Simulation summary

MgPt₁₂B₄ [Im3̄] by r2SCAN meta-GGA → E_form -0.29 eV per atom
Rb₂Re₃Se₆ [C2/c] by r²SCAN+rVV10 → atomic volume 25.1 Å3/atom
CuNi₂(SeO₃)₂Cl₂ [C2/m] by r²SCAN+U+rVV10 → hole eff. mass (b direction) 0.96 mₑ, effective mass of holes in the c direction 3.9 mₑ
PdSn₄Se₃ [Pm] by r²SCAN+rVV10 → R at λ = 450 nm 52 %, R at λ = 550 nm 54 %, R at λ = 633 nm 56 %, R at λ = 650 nm 56 %
C₂₄H₂₂Cl₆N₆O₄Zn [C2] by r²SCAN+rVV10 → average Bader charge of Zn 1.21 e, average Bader charge of C 0.39 e, average Bader charge of O -1.10 e, average Bader charge of N -0.99 e, average Bader charge of H 0.09 e, average Bader charge of Cl -0.39 e
Zr₂Ni₆Zn [P3̄m1] by r2SCAN meta-GGA → main component Vzz of the EFG tensor at Zr 0.95 ×10²¹ V/m², Zr quadrupolar asymmetry parameter ηQ 0.00, size of the Zr NMR quadrupolar coupling CQ 4.04 MHz, highest nuclear quadrupole resonance frequency of zirconium 1.21 MHz, main component Vzz of the EFG tensor at Ni 3.16 ×10²¹ V/m², Ni quadrupolar asymmetry parameter ηQ 0.59
HfPd₂Zn₃ [P6/mmm] by r2SCAN meta-GGA → ε″ (interband, 3 eV) 11, ε″ (interband, 5 eV) 6.6
CsBa(CO3)2 [C2/c] by r2SCAN meta-GGA → volume magnetization μ0M 0.063 T, degree of spin polarisation at the Fermi energy -100 %